the RPA on a reaction (on r2SCAN's orbitals) gives Rh2Zn5 (R-3m) a ΔE_rxn (RPA) for loss of Zn(s) of 0.02 eV per Zn atom.
the RPA on a reaction (on r2SCAN's orbitals) predicts that Zn2GeSiP4 (I-4) has a ΔE_rxn (RPA) for loss of Zn(s) of 1.07 eV per Zn atom.